Calculated properties

[PET-OMAD-S (machine-learned potential)] B2 BePd (space group Pm-3m, no. 221): E_form = -0.63 eV atom⁻¹
[revPBE] rhombohedral Nb2Ta2TiN5 (space group R3m, no. 160), at 4 gigapascals: density of states N(E) averaged over approximately E_F ± 0.2 eV = 0.450 states/eV per atom
[LDA] hexagonal InLiO2 (space group P63/mmc, no. 194): volumetric mass density = 4.872 g/cc, average nearest-neighbor distance = 1.859 Å, unit cell dimension a = 3.258 Å, length of lattice vector c = 11.40 Å, ⟨d⟩ from the In site to its 6 NNs = 2.178 Å
[PBEsol] trigonal In6Sb5N (space group P31m, no. 157), (0001) plane strained biaxially by -2.4%: atomic volume = 29.3 Å3/atom
[PBEsol] monoclinic IrTi7Si8 (space group Pm, no. 6), (001) plane strained biaxially by +1%: distance from Ti to its farthest first-shell neighbor = 2.732 Å, out-of-plane strain normal to (001) = -0.998 %
[PBE+D3] orthorhombic Ga2In2SbP3 (space group Cmm2, no. 35), sheared by +5.4% between the [100] and [010] axes: E_strain = 5.196 meV/atom, shear stress τ = 1.206 GPa
[PBE] orthorhombic Os2B3C (space group Pmn21, no. 31), at 4 gigapascals: density of states N(E) averaged over approximately E_F ± 0.4 eV = 0.368 states/eV per atom
[GFN1-xTB (tight binding)] orthorhombic Mo3WS8 (space group Imm2, no. 44), (010) plane strained biaxially by +1% (remark: doubtful: it relaxed to a cell whose proportions differ from the given one's by over 8%): atomic volume = 17.9 Å3/atom
[GW (G0W0@PBEsol)] orthorhombic GeSi3O8 (space group Immm, no. 71): calculated energy band gap = 6.58 eV
[rVV10] trigonal Sc2Ge2Te5 (space group P-3m1, no. 164): lowest optical-branch frequency at the BZ center (negative for an imaginary mode) = -28.01 cm⁻¹
[PBE] trigonal NbHfCN (space group P3m1, no. 156): volumetric mass density = 10.38 g/cc, average nearest-neighbor distance = 2.277 Å, unit cell dimension a = 3.084 Å, length of lattice vector c = 5.774 Å, ⟨d⟩ from the Hf site to its 6 NNs = 2.316 Å
[optB88-vdW] orthorhombic Mo2WZrS8 (space group Pmm2, no. 25), -1% [100] uniaxial strain: atomic volume = 19.2 Å3/atom
[revTPSS] tetragonal Al2IrTa (space group I-4m2, no. 119), -2.4% [110] uniaxial strain (remark: doubtful: it includes the strain energy of another functional's geometry): E_strain = 7.718 meV/atom
[PBE] rhombohedral NbZr3C4 (space group R-3m, no. 166), +1.2% [1-100] uniaxial strain: length of lattice vector c = 32.16 Å, volumetric mass density = 6.802 g/cc, average nearest-neighbor distance = 2.312 Å, distance from carbon to the closest atom in its first coordination shell = 2.274 Å, distance from C to its farthest first-shell neighbor = 2.366 Å, strain averaged over the two transverse directions = -0.252 %
[WC] orthorhombic NbHf2TiO8 (space group Cmm2, no. 35): net spin moment = 0.08 Bohr magnetons per atom
[PBE] trigonal In5CdLi6 (space group P3m1, no. 156) (remark: doubtful: it includes the strain energy of another functional's geometry): E_form = -0.28 eV atom⁻¹